Simulation summary

* cubic Ag3NbSe4 (P-43m, #215): r2SCAN calculated band gap 1.59 eV
* monoclinic HfCSi4N8 (Pm, #6): HSE06 calculated band gap 3.09 eV
* orthorhombic aluminum vanadate (Cmmm, #65): GW (G0W0@PBE) calculated band gap 1.38 eV
* rhombohedral CaLa2TiO6 (R-3, #148): HSE06 calculated band gap 4.90 eV